Computed values

When carbon replacing oxygen next to titanium replacing indium in bixbyite In2O3 (Ia-3) (charge +1, on the In site with 6 O at 2.13 to 2.23 Å) is calculated with r²SCAN (remark: such values missed their lab check, which had only other elements), the ΔEB(In 3d) w.r.t. perfect bulk (initial-state approx., 1 atom, 4.1 Å from defect center) is 0.49 eV. We ran r²SCAN on N on P's site next to a vacancy of P in zinc-blende InP (F-43m) (charge +3) (remark: such values missed their lab check, which had only other elements; one k-point can split like atoms by about 0.3 eV) and found that its ΔEB(In 3d) w.r.t. perfect bulk (initial-state approx., 1 atom, 5.0 Å from defect center) is 1.24 eV, its initial-state P 2p core-level binding-energy shift relative to the perfect crystal, averaged over 4 atoms 5.4 Å from the defect center is 0.51 eV and its ΔEB(P 2p) w.r.t. perfect bulk (initial-state approx., 1 atom, 6.2 Å from defect center) is 0.46 eV.